Calculations on FeCoGa in P3m1 (on the lattice of FeCoAl) with DFT-LDA yield a net spin moment of 0.77 μB/atom.